## Li₇TaO₆ [#146], -1% uniaxial deformation along [0001]
HSE06@PBE results
computed min. direct gap: 6.742 eV

## CdZnS₂ [#115], under 3 GPa
GGA-PBEsol results
computed min. direct gap: 1.486 eV

## Ge7Sn [P3m1], +3% biaxial strain in the (0001) plane
GGA-PBEsol results
E_strain: 17.91 meV/atom
direction-averaged in-plane stress σip (positive for tension): 3.894 GPa

## ZnSnO₂ [#99]
MS2 results
remark: doubtful: it includes the strain energy of another functional's geometry
formation energy: -1.08 eV/atom

## Bi₃MnO₆ [#159]
PBE+U results
formation energy: -1.50 eV/atom

## MgHfO₃ [#99]
HSE results
computed min. direct gap: 4.011 eV

## In₄AuAlAs₅P [#8]
PET-OMat-S (machine-learned potential) results
Voigt–Reuss–Hill shear modulus: 19.10 GPa
VRH Young's modulus: 51.34 GPa
Poisson's ratio νH in the Hill approximation: 0.344
longitudinal wave velocity of the polycrystalline aggregate: 3.809 km/s
transverse elastic wave velocity in the polycrystal: 1.859 km/s
θD from elastic constants: 206.6 K

## Mg2AsCl [R3m], +3% biaxial strain in the (0001) plane
LAK results
E_strain: 13.28 meV/atom
direction-averaged in-plane stress σip (positive for tension): 2.560 GPa